Computed values

Compound & Theory & Remark & Allen-Feldman thermal conductivity at 300 K [W/(m K)] & Thermal diffusivity at 300 K [mm²/s] \\
\hline
amorphous As$_{20}$In$_8$Se$_{46}$Te$_{26}$ & r2SCAN+rVV10 & a learned potential made the glass; this method failed its lab check; its conductivities tend to be low & 0.141 & 0.110 \\
amorphous Si$_{0.87}$K$_{0.13}$O$_{1.805}$ & r2SCAN+rVV10 & a learned potential made the glass; this method failed its lab check; its conductivities tend to be low & 0.806 & 0.500 \\
amorphous In$_{0.85}$Sn$_{0.08}$Al$_{0.07}$O$_{1.54}$ & r2SCAN+rVV10 & a learned potential made the glass; this method failed its lab check; its conductivities tend to be low & 0.799 & 0.321 \\
amorphous Si$_{0.56}$H$_{0.44}$ (density 1.948 g/cm³) & r2SCAN+rVV10 & a learned potential made the glass; this method failed its lab check; its conductivities tend to be low & 0.525 & 0.293 \\
amorphous Ge$_{49}$Se$_{40}$Te$_{11}$ & r2SCAN+rVV10 & a learned potential made the glass; this method failed its lab check; its conductivities tend to be low & 0.193 & 0.133 \\
amorphous Hf$_{0.7}$La$_{0.3}$O$_x$N$_y$ (N/(N+O) = 0.31) & r2SCAN+rVV10 & a learned potential made the glass; this method failed its lab check; its conductivities tend to be low & 0.759 & 0.334 \\
amorphous Al$_2$O$_3$-ZrO$_2$-HfO$_2$ (43.9 mol% Al$_2$O$_3$ and 11.5 mol% HfO$_2$, balance ZrO$_2$) & r2SCAN+rVV10 & a learned potential made the glass; this method failed its lab check; its conductivities tend to be low & 1.10 & 0.440 \\
amorphous Ge$_{22}$S$_{34}$Si$_{44}$ & r2SCAN+rVV10 & a learned potential made the glass; this method failed its lab check; its conductivities tend to be low & 0.343 & 0.220 \\